Compound  Space group  Functional  Color coordinate L*  Colour parameter a*  CIE 1976 b* coordinate  CIELAB chroma
CaAlSn  P63/mmc  r²SCAN  80  -1  0.00  1
Cu3CoO6  Cmmm  r²SCAN+U  73  0.00  1  1
Fr$_{2}$Rh$_{3}$O$_{4}$  #69  r²SCAN  57  15  38  41
Sc6Mg2CN  Fm-3m  r²SCAN  74  -1  2  2
Sc$_{3}$Ag$_{2}$  #139  r²SCAN  75  -1  7  7
ScAu2Al  Fm-3m  r²SCAN  80  3  16  16
Ca2Zn3Ga5  P-4m2  r²SCAN  82  1  1  1
Nb$_{2}$Ni$_{9}$Zn  #123  r²SCAN  84  0.00  0.00  0.00
MgRh4Ga3  R-3m  r²SCAN  75  0.00  1  1
NdCuSb2  P4/nmm  r²SCAN  74  2  1  2
ScRu$_{2}$IrC  #123  r²SCAN  77  -1  -5  5
Ca2Pt2Zn15  R-3m  r²SCAN  86  2  4  5
SrMg$_{2}$Al$_{9}$  #166  r²SCAN  90  1  -1  1
SrPt2InSi  P4/nmm  r²SCAN  81  0.00  4  4
PdAg12Au3  P4/mmm  r²SCAN  92  -3  17  18
SrSnBi  #8  r²SCAN+rVV10  79  -1  0.00  1
Y$_{2}$Mg$_{15}$Zn$_{2}$  #166  r²SCAN  89  0.00  -1  2
La$_{3}$MgNi$_{8}$  #160  r²SCAN  79  0.00  2  2
Ta$_{4}$Mo$_{3}$  #139  r²SCAN  79  0.00  2  2
Ni$_{3}$Cu  #221  r²SCAN  84  2  4  4
PdCuAl$_{2}$  #123  r²SCAN  81  -1  -1  1
Pd$_{5}$AlSb  #123  r²SCAN  86  0.00  6  6
Rh$_{5}$Zn$_{2}$InB$_{2}$  #127  r²SCAN  75  -1  1  1
Ba$_{2}$Ca$_{3}$Zn$_{2}$  #65  r²SCAN  82  0.00  13  13